First-principles data

According to HSE, Sr2Zn2BiSbF2 (space group P4mm) has a calculated smallest valence-to-conduction band gap at the same k-point of 0.474 eV.
According to GW (G0W0@HSE06), Tl₂SCl₄IBr (space group I4mm, No. 107) (on the lattice of Cs2SCl4IBr) has a calculated smallest valence-to-conduction band gap at the same k-point of 3.626 eV.
According to DD-r2SCANH, Al7P5As2 (space group R3m) has a calculated smallest valence-to-conduction band gap at the same k-point of 3.255 eV.
At the r²SCAN level, Ga2Al3P2Sb3 (space group R3m) (at 6 GPa) shows a calculated smallest valence-to-conduction band gap at the same k-point of 0.950 eV.